DFT results

When PH on Ru(0001) is calculated with rev-vdW-DF2 (remark: this method missed its lab check), the ΔE_f [PH₃(g)/H₂(g) reference] is -2.28 eV. We ran rev-vdW-DF2 on Rh(CH₂CCH₂)* on the Si-terminated RhSi(011) surface (MnP structure type, axes b < a < c) (remark: this method missed its lab check) and found that its E_form (ref. Rh(s), CH₄(g), H₂(g)) is 3.05 eV. When cyclo[C(C)CHCHCHCH] adsorbed on Rh(211) is calculated with optB88-vdW//rev-vdW-DF2 (remark: the same calculation in rev-vdW-DF2 missed its lab check), the ΔE_f [CH₄(g)/H₂(g) reference] is 5.29 eV. We ran DD-PBE0 on Cl on O's site in amorphous InGaZnO4 of low density (5.53 g/cm³) (at an O site originally bonded to Ga at 1.86 Å, Zn at 1.96 Å, In at 2.11 Å, Fermi level at the conduction band minimum, against ½Cl2 and ½O2) (remark: a learned potential made the glass; not checked against measurements; one site in one model) and found that its charged-state formation energy (q = +1) is 1.76 eV and its charged-state formation energy (q = -1) is 1.43 eV. We ran HISS on F_O in amorphous Ga-Zn oxide (Ga:Zn = 5:1) (relative to half a molecule each of F₂ and O₂, electron chemical potential at the CBM, O site originally bonded to Ga at 1.83, 1.86 and 1.93 Å) (remark: a learned potential made the glass; not checked against measurements; one site in one model) and found that its charged-state formation energy (q = +1) is 1.07 eV. We ran RPBE//rev-vdW-DF2 on SiBrI₂ on the Si-terminated (101̄2) surface of TaSi₂ (remark: the same calculation in rev-vdW-DF2 missed its lab check) and found that its formation energy w.r.t. HBr(g) + SiH₄(g) + HI(g) + H₂(g) is -2.18 eV. When CH₃C on the Si-terminated (111) surface of C54-phase TiSi₂ is calculated with optB88-vdW//rev-vdW-DF2 (remark: the same calculation in rev-vdW-DF2 missed its lab check), the ΔE_f [CH₄(g)/H₂(g) reference] is 1.88 eV. When adsorbed Co(PF₃)₄ on CoSi(100) (mixed Co/Si termination, 12.8 Si/nm² preadsorbed) (A = 1.56 nm²) is calculated with rev-vdW-DF2 (remark: this method missed its lab check on clean surfaces), the formation energy taking Co(s), HF(g), PH₃(g) and H₂(g) as the reference states is -8.78 eV.